Relaxed structures from a DFT study of Te on C's site in B4C (Cm)

They can include metastable forms and reference structures, such as a clean host or a free molecule. Learned potentials proposed many of the starting structures, and made any amorphous part.

A periodic cell (B96C23Te, charge -3, net moment 1 μB), relaxed in DD-RSH-CAM with forces of up to 0.21 eV/Å left:
120
Lattice="-4.8622 0 8.8409 -8.7521 -5.594 -0.0004 8.7521 -5.594 0.0004" pbc="T T T"
B 4.368 -8.377 0.018
B 4.367 -2.817 0.022
B 0.905 -9.72 0.416
B 0.904 -1.475 0.418
B 0.929 -7.053 0.486
B -3.501 -6.956 0.531
B 5.262 -6.972 0.516
B -3.499 -4.235 0.529
B 5.257 -4.221 0.517
B 0.925 -4.139 0.489
B -0.534 -10.257 1.273
B -1.993 -9.279 1.316
B -1.982 -7.483 1.34
B -6.363 -6.5 1.287
B 2.408 -6.497 1.342
B -6.361 -4.697 1.282
B 2.408 -4.697 1.339
B -1.983 -3.713 1.341
B -1.99 -1.918 1.314
B -0.535 -0.933 1.276
B -4.943 -7.482 1.421
B 3.808 -7.495 1.429
B -0.532 -6.503 1.42
B -0.532 -4.685 1.418
B -4.941 -3.71 1.422
B 3.805 -3.69 1.434
B 0.96 -9.748 2.175
B 5.295 -6.977 2.237
B 5.288 -4.212 2.237
B 0.96 -1.444 2.177
B -3.43 -6.966 2.273
B 0.978 -7.017 2.262
B -3.428 -4.224 2.271
B 0.978 -4.173 2.264
B -8.686 -5.596 2.606
B -6.941 -5.596 2.719
B -2.547 -8.372 2.79
B 1.911 -5.594 2.802
B -2.545 -2.818 2.787
B -4.349 -8.39 2.906
B 0.065 -5.595 2.903
C 5.341 -5.592 2.941
B -4.351 -2.8 2.903
C 1.073 -8.416 3.07
C -3.311 -5.595 3.114
C 1.073 -2.775 3.073
B -0.244 -8.364 3.64
B -4.667 -5.594 3.568
B -0.241 -2.82 3.65
Te -10.339 -5.6 3.921
C -6.025 -5.595 4.033
C -1.603 -8.264 4.074
C 2.848 -5.594 4.097
C -1.601 -2.927 4.07
B 4.405 -5.597 4.156
B -6.806 -8.379 4.408
C -5.074 -8.376 4.404
B -2.444 -5.595 4.44
C -0.689 -5.594 4.403
B -6.809 -2.813 4.408
C -5.077 -2.813 4.4
B -5.952 -6.934 4.935
B 2.776 -6.949 4.939
B -5.952 -4.257 4.934
B 2.782 -4.238 4.938
B -1.551 -6.974 4.955
B -1.553 -4.215 4.954
B -1.549 -9.498 5.092
B -1.555 -1.694 5.088
B 5.115 -5.605 5.672
B -4.47 -9.182 5.804
B 1.359 -7.509 5.84
B -4.476 -7.42 5.774
B -8.721 -6.464 5.787
B -0.051 -6.495 5.764
B -8.724 -4.73 5.784
B -0.05 -4.698 5.762
B -4.479 -3.776 5.778
B 1.362 -3.68 5.843
B -4.469 -2.011 5.799
B -7.376 -7.465 5.865
B -3.002 -6.492 5.884
B -3.002 -4.694 5.882
B -7.38 -3.722 5.865
B -2.92 -9.743 6.196
B -2.919 -1.459 6.2
B -10.016 -7.127 6.728
B -1.473 -7.022 6.718
B 2.866 -6.999 6.678
B -5.898 -6.944 6.697
B -5.904 -4.245 6.695
B -1.473 -4.165 6.719
B 2.869 -4.192 6.677
B -10.022 -4.066 6.729
B -5.042 -8.336 7.247
B -11.227 -5.602 7.231
B -9.339 -5.597 7.207
B -0.603 -5.594 7.215
B -5.046 -2.854 7.247
B -6.8 -8.378 7.332
B -2.392 -5.594 7.341
B -6.802 -2.812 7.331
B -2.757 -8.684 7.546
C -5.749 -5.595 7.541
C 3.02 -5.596 7.459
B -2.757 -2.51 7.549
C -1.283 -8.351 7.559
C -1.28 -2.834 7.563
B -7.109 -5.598 7.97
B 1.688 -5.597 7.977
C -3.975 -8.363 8.418
C -3.98 -2.83 8.42
C -8.427 -5.598 8.533
C 0.352 -5.595 8.502
C -11.864 -5.596 8.749
B 3.933 -5.598 8.735
C -7.515 -8.375 8.82
B -4.832 -5.596 8.838
C -3.107 -5.595 8.816
C -7.518 -2.813 8.817

A periodic cell (B96C23Te, charge -4, net moment 2 μB), relaxed in DD-RSH-CAM with forces of up to 0.23 eV/Å left:
120
Lattice="-4.8622 0 8.8409 -8.7521 -5.594 -0.0004 8.7521 -5.594 0.0004" pbc="T T T"
B 4.367 -8.376 0.02
B 0.031 -5.594 0
B 4.37 -2.822 0.019
B 0.907 -9.716 0.412
B 0.911 -1.471 0.415
B 0.93 -7.05 0.487
B -3.5 -6.957 0.524
B 5.262 -6.973 0.517
B -3.494 -4.234 0.524
B 5.263 -4.223 0.517
B 0.925 -4.136 0.495
B -0.53 -10.254 1.27
B -1.99 -9.278 1.315
B -1.98 -7.482 1.336
B -6.364 -6.503 1.285
B 2.406 -6.499 1.345
B -6.359 -4.699 1.281
B 2.405 -4.696 1.344
B -1.978 -3.711 1.344
B -1.99 -1.915 1.312
B -0.535 -0.933 1.267
B -4.942 -7.484 1.417
B 3.807 -7.497 1.429
B -0.531 -6.502 1.419
B -0.531 -4.683 1.422
B -4.939 -3.713 1.422
B 3.807 -3.691 1.434
B 0.958 -9.751 2.178
B 5.292 -6.977 2.239
B 5.292 -4.211 2.239
B 0.962 -1.45 2.18
B -3.43 -6.965 2.268
B 0.974 -7.02 2.266
B -3.425 -4.225 2.27
B 0.971 -4.167 2.275
B -8.689 -5.604 2.602
B -6.943 -5.597 2.716
B -2.547 -8.369 2.786
B 1.906 -5.595 2.803
B -2.541 -2.817 2.788
B -4.347 -8.385 2.903
B 0.06 -5.596 2.906
C 5.334 -5.59 2.947
B -4.349 -2.801 2.902
C 1.068 -8.42 3.074
C -3.316 -5.597 3.112
C 1.064 -2.773 3.079
B -4.674 -5.578 3.561
B -0.238 -8.382 3.679
B -0.218 -2.787 3.764
Te -10.345 -5.595 3.912
C -6.031 -5.593 4.032
C -1.608 -8.261 4.072
C 2.84 -5.599 4.098
C -1.615 -2.932 4.072
B 4.397 -5.596 4.166
B -6.801 -8.381 4.399
C -5.071 -8.36 4.401
B -2.456 -5.596 4.444
C -0.704 -5.599 4.401
B -6.806 -2.812 4.407
C -5.082 -2.822 4.397
B 2.778 -6.952 4.937
B -5.953 -6.937 4.927
B -5.955 -4.255 4.931
B 2.787 -4.236 4.931
B -1.552 -6.972 4.953
B -1.561 -4.215 4.952
B -1.543 -9.5 5.088
B -1.544 -1.696 5.085
B 5.119 -5.604 5.674
B -4.473 -9.19 5.797
B 1.355 -7.508 5.843
B -4.471 -7.426 5.773
B -8.719 -6.469 5.772
B -0.049 -6.496 5.766
B -8.723 -4.725 5.773
B -0.053 -4.69 5.754
B -4.477 -3.78 5.774
B 1.355 -3.675 5.832
B -4.467 -2.011 5.794
B -7.371 -7.46 5.862
B -3.001 -6.504 5.889
B -3.008 -4.699 5.885
B -7.38 -3.726 5.863
B -2.921 -9.738 6.198
B -2.926 -1.455 6.208
B -10.016 -7.127 6.729
B -1.474 -7.023 6.722
B 2.87 -7.001 6.679
B -5.897 -6.945 6.696
B -5.903 -4.246 6.696
B -1.475 -4.169 6.718
B 2.872 -4.193 6.676
B -10.012 -4.065 6.727
B -5.043 -8.336 7.243
B -11.233 -5.591 7.226
B -9.351 -5.596 7.203
B -0.595 -5.596 7.212
B -5.046 -2.855 7.246
B -6.801 -8.387 7.326
B -2.386 -5.593 7.345
B -6.802 -2.81 7.332
B -2.761 -8.674 7.532
C -5.745 -5.596 7.544
C 3.028 -5.595 7.453
B -2.756 -2.51 7.545
C -1.281 -8.353 7.561
C -1.278 -2.837 7.561
B -7.115 -5.604 7.942
B 1.702 -5.612 7.991
C -3.977 -8.359 8.417
C -3.978 -2.83 8.419
C -8.428 -5.598 8.524
C 0.358 -5.597 8.503
C -11.861 -5.583 8.748
B 3.938 -5.597 8.731
C -7.513 -8.378 8.818
C -3.105 -5.595 8.82
C -7.519 -2.816 8.818

A periodic cell (B96C23Te, charge +1, net moment 1 μB), relaxed in HSE06:
120
Lattice="-4.8622 0 8.8409 -8.7521 -5.594 -0.0004 8.7521 -5.594 0.0004" pbc="T T T"
B -4.334 -8.404 0.012
B -0.001 -5.595 0.004
B -4.341 -2.778 0.013
B 0.936 -9.746 0.415
B 0.945 -1.468 0.404
B -3.471 -6.968 0.548
B 0.866 -7.028 0.531
B 5.269 -6.94 0.534
B -3.474 -4.221 0.54
B 0.872 -4.165 0.521
B 5.279 -4.241 0.537
B -6.289 -6.52 1.237
B -6.291 -4.696 1.234
B -0.5 -10.267 1.276
B 2.383 -4.696 1.348
B -1.973 -1.902 1.331
B -0.51 -0.964 1.262
B -1.961 -9.296 1.352
B -4.9 -7.5 1.411
B -1.975 -7.494 1.365
B 3.822 -7.474 1.437
B -0.567 -6.497 1.442
B 2.376 -6.499 1.354
B -0.567 -4.686 1.435
B -4.906 -3.692 1.409
B -1.982 -3.695 1.358
B 3.825 -3.709 1.436
B 1.066 -9.739 2.119
B 1.066 -1.492 2.118
B -3.421 -6.971 2.287
B 0.932 -7.031 2.28
B 5.336 -6.964 2.284
B -3.422 -4.213 2.281
B 0.937 -4.178 2.274
B 5.336 -4.216 2.284
B -8.484 -5.653 2.423
B -6.806 -5.608 2.645
B -2.544 -8.382 2.815
B 1.804 -5.6 2.793
B -2.548 -2.793 2.799
B -4.349 -8.39 2.906
B 0.014 -5.601 2.913
B -4.354 -2.796 2.902
C 1.026 -8.431 3.055
C -3.309 -5.589 3.106
C 5.394 -5.589 3.107
C 1.065 -2.771 3.071
B 4.037 -5.592 3.54
B -0.324 -8.628 3.607
B -4.65 -5.589 3.594
B -0.282 -2.822 3.562
C -6.014 -5.594 4.053
C 2.727 -5.59 4.098
C -1.617 -2.813 4.105
C -1.664 -8.32 4.156
Te -9.239 -5.391 4.217
C -5.097 -8.385 4.395
B 1.895 -8.4 4.403
B -2.448 -5.577 4.434
C -0.711 -5.587 4.41
C -5.108 -2.802 4.384
B 1.921 -2.788 4.416
B 6.127 -5.562 4.501
B -5.962 -6.951 4.938
B 2.788 -6.965 4.929
B -5.971 -4.231 4.937
B 2.789 -4.223 4.941
B -1.57 -6.976 4.96
B -1.566 -4.171 4.957
B -1.885 -9.515 5.131
B -1.663 -1.546 5.053
B -4.453 -3.704 5.749
B -4.487 -9.273 5.786
B -4.448 -7.476 5.759
B -0.063 -6.479 5.777
B -0.063 -4.691 5.774
B -4.465 -1.915 5.755
B -7.375 -7.507 5.9
B 1.361 -7.465 5.852
B -3.015 -6.479 5.872
B -3.015 -4.671 5.864
B 1.355 -3.7 5.856
B -7.37 -3.647 5.929
B -3.051 -0.937 5.896
B -3.11 -10.279 5.96
B -8.813 -6.615 5.966
B -8.795 -4.532 6.09
B -5.873 -6.957 6.696
B -1.491 -6.992 6.709
B 2.879 -6.967 6.671
B -5.867 -4.217 6.696
B -1.489 -4.167 6.704
B 2.859 -4.207 6.684
B -1.57 -9.732 6.795
B -1.539 -1.439 6.762
B -5.007 -8.373 7.204
B -0.613 -5.581 7.227
B -4.993 -2.803 7.192
B -6.778 -8.394 7.343
B -11.175 -5.604 7.346
B -9.375 -5.595 7.298
B -2.414 -5.58 7.342
B -6.761 -2.77 7.344
C -5.741 -5.587 7.525
C 3.028 -5.591 7.461
C -1.354 -8.342 7.574
C -1.328 -2.814 7.555
B -2.698 -8.314 8.019
B -7.074 -5.595 8.033
B 1.69 -5.594 7.966
B -2.678 -2.868 7.985
C -4.026 -2.842 8.444
C -4.048 -8.36 8.464
C 0.358 -5.588 8.504
C -8.41 -5.598 8.558
B -4.815 -0.011 8.729
C -7.483 -8.394 8.836
C -11.849 -5.614 8.759
C -3.134 -5.591 8.83
C -7.488 -2.787 8.828

A periodic cell (B96C23Te, charge +1, net moment 1 μB), relaxed in DD-RSH-CAM:
120
Lattice="-4.8622 0 8.8409 -8.7521 -5.594 -0.0004 8.7521 -5.594 0.0004" pbc="T T T"
B -4.334 -8.404 0.011
B -0.001 -5.595 0.003
B -4.341 -2.778 0.012
B 0.935 -9.745 0.415
B 0.945 -1.469 0.404
B -3.472 -6.966 0.548
B 0.866 -7.029 0.531
B 5.269 -6.938 0.534
B -3.474 -4.222 0.539
B 0.871 -4.163 0.521
B 5.278 -4.242 0.537
B -6.289 -6.521 1.237
B -6.292 -4.695 1.233
B -0.501 -10.266 1.276
B 2.383 -4.696 1.347
B -1.973 -1.902 1.33
B -0.511 -0.965 1.262
B -1.961 -9.297 1.352
B -4.901 -7.499 1.41
B -1.975 -7.493 1.364
B 3.821 -7.474 1.437
B -0.568 -6.497 1.442
B 2.376 -6.499 1.353
B -0.568 -4.685 1.435
B -4.907 -3.692 1.409
B -1.982 -3.696 1.357
B 3.824 -3.71 1.436
B 1.066 -9.737 2.121
B 1.067 -1.493 2.119
B -3.421 -6.969 2.287
B 0.932 -7.032 2.281
B 5.336 -6.963 2.285
B -3.422 -4.214 2.281
B 0.938 -4.176 2.275
B 5.337 -4.217 2.285
B -8.483 -5.653 2.423
B -6.806 -5.608 2.646
B -2.544 -8.382 2.816
B 1.804 -5.6 2.795
B -2.548 -2.793 2.801
B -4.35 -8.39 2.908
B 0.013 -5.6 2.915
B -4.355 -2.796 2.904
C 1.027 -8.431 3.055
C -3.308 -5.589 3.106
C 5.394 -5.589 3.106
C 1.065 -2.771 3.071
B 4.037 -5.592 3.539
B -0.324 -8.629 3.608
B -4.649 -5.589 3.595
B -0.281 -2.819 3.562
C -6.014 -5.594 4.052
C 2.727 -5.59 4.097
C -1.618 -2.814 4.105
C -1.664 -8.319 4.155
Te -9.239 -5.391 4.218
C -5.098 -8.386 4.393
B 1.896 -8.4 4.402
B -2.448 -5.577 4.433
C -0.711 -5.587 4.408
C -5.108 -2.802 4.382
B 1.921 -2.788 4.414
B 6.125 -5.563 4.5
B 2.788 -6.963 4.929
B -5.962 -6.949 4.938
B -5.971 -4.233 4.936
B 2.789 -4.224 4.941
B -1.57 -6.977 4.959
B -1.566 -4.17 4.957
B -1.887 -9.513 5.129
B -1.664 -1.549 5.053
B -4.453 -3.704 5.749
B -4.487 -9.273 5.785
B -4.447 -7.476 5.758
B -0.062 -6.48 5.777
B -0.062 -4.691 5.773
B -4.465 -1.915 5.754
B -7.375 -7.507 5.9
B 1.36 -7.464 5.852
B -3.016 -6.48 5.872
B -3.016 -4.671 5.864
B 1.354 -3.701 5.856
B -7.369 -3.647 5.929
B -3.052 -0.938 5.896
B -3.111 -10.278 5.961
B -8.813 -6.618 5.967
B -8.793 -4.531 6.092
B -5.872 -6.955 6.697
B -1.49 -6.994 6.709
B 2.88 -6.965 6.671
B -5.866 -4.218 6.697
B -1.487 -4.165 6.705
B 2.861 -4.209 6.684
B -1.57 -9.731 6.795
B -1.539 -1.441 6.763
B -5.007 -8.373 7.205
B -0.613 -5.581 7.228
B -4.992 -2.802 7.193
B -6.778 -8.395 7.346
B -11.176 -5.604 7.348
B -9.375 -5.595 7.299
B -2.415 -5.581 7.345
B -6.761 -2.77 7.346
C -5.74 -5.587 7.525
C 3.03 -5.591 7.461
C -1.352 -8.342 7.574
C -1.326 -2.814 7.555
B -2.697 -8.313 8.02
B -7.074 -5.595 8.032
B 1.692 -5.594 7.967
B -2.677 -2.869 7.986
C -4.026 -2.842 8.443
C -4.048 -8.359 8.463
C 0.359 -5.588 8.503
C -8.41 -5.598 8.558
B -4.815 -0.011 8.729
C -7.483 -8.394 8.835
C -11.849 -5.614 8.757
C -3.134 -5.591 8.829
C -7.488 -2.787 8.826
